Simulation summary

- SrCu2B2O6 (space group I4/mcm): PBEsol (remark: not the ground state) maximum spin magnetic moment on a single atom 0.607 μB
- double perovskite Ca2ScOsO6(010) surface, 8.4 Å thick layer: PBEsol (remark: not the ground state) maximum spin magnetic moment on a single atom 1.419 μB
- CuCNS (space group P63mc, #186), Ta-for-Cu substitution, on 1 of 8 sublattice sites: r2SCAN (remark: doubtful: differences from other cells or methods may come from unequal k-meshes, smearings or other settings) maximum spin magnetic moment on a single atom 0.521 μB
- Sr8RuIrO12 (space group R-3, #148): r2SCAN maximum spin magnetic moment on a single atom 1.894 μB, enthalpy of mixing ΔH_mix from the R-3c end members Sr4IrO6 and Sr4RuO6 -4.893 meV atom⁻¹
- MnZnCr4S8 (space group I-4m2): r2SCAN-L maximum spin magnetic moment on a single atom 4.157 μB
- Zr8Cr2FePt (space group C222, #21): r2SCAN (remark: doubtful) maximum spin magnetic moment on a single atom 2.557 μB
- LiBa2RuO6(110) surface (space group Fm-3m, #225), 5.6 Å thick layer: HSE06 maximum spin magnetic moment on a single atom 0.514 μB
- Zr2TiVS8 (space group P-3m1, #164): BEEF-vdW maximum spin magnetic moment on a single atom 1.185 μB
- Tl2MnCl2Br4(101) surface (space group I4/mmm, #139), 5.7 Å thick layer: PBEsol+SOC maximum spin magnetic moment on a single atom 2.942 μB, maximum absolute m_orb over all atomic sites 0.034 μB
- Sn2TiO4 (space group P42/mbc, #135), W-for-Ti substitution, on 1 of 4 sublattice sites: MS0 maximum spin magnetic moment on a single atom 0.026 μB
- Ni2P2O7 (space group C2/m): BEEF-vdW (remark: not the ground state) maximum spin magnetic moment on a single atom 1.658 μB
- KCoCl3, (10-10) film, thickness ≈ 12 Å, indices referred to the ordered cell, Na substituted for the outermost K: HSE06 maximum spin magnetic moment on a single atom 2.666 μB
- EuHfS3(100) surface (space group Pnma, #62), 14.1 Å thick layer: r2SCAN maximum spin magnetic moment on a single atom 6.855 μB
- NdSbTe (space group P4/nmm), (001) surface, 9.2 Å film: r2SCAN maximum spin magnetic moment on a single atom 2.802 μB
- Ba2HoNbO6 (space group Fm-3m, #225): PBEsol maximum spin magnetic moment on a single atom 3.837 μB
- huntite-type TmAl3B4O12: r2SCAN (remark: doubtful: the cell isn't fully relaxed) maximum spin magnetic moment on a single atom 1.909 μB
- Na6Ca3Ge3SeBr17 (space group P1, #1): PBEsol+D3(BJ) maximum spin magnetic moment on a single atom 0.229 μB
- GdTaO4 (space group P2/c, #13): GAM maximum spin magnetic moment on a single atom 6.764 μB
- MnTe2S6 (space group C2/m): LDA maximum spin magnetic moment on a single atom 3.113 μB
- CsReCl6(11-20) surface (space group R-3, #148), 14.0 Å thick layer: HSE12s maximum spin magnetic moment on a single atom 1.437 μB
- MnNi14As (space group P4/mmm, #123): HISS maximum spin magnetic moment on a single atom 4.055 μB
- Ag2MnF5 (space group C2/c, #15): PBEsol (remark: doubtful: it relaxed to a cell whose proportions differ from the given one's by over 8%) maximum spin magnetic moment on a single atom 3.303 μB
- Cr2GaN(11-20) surface (space group R3m, #160), 8.5 Å thick layer: HSEsol (remark: doubtful: differences from other cells or methods may come from unequal k-meshes, smearings or other settings) maximum spin magnetic moment on a single atom 2.546 μB
- YbFe2Ge2 (space group I4/mmm, #139): HISS (remark: doubtful: the result may owe much to the strain of another method's geometry) maximum spin magnetic moment on a single atom 2.840 μB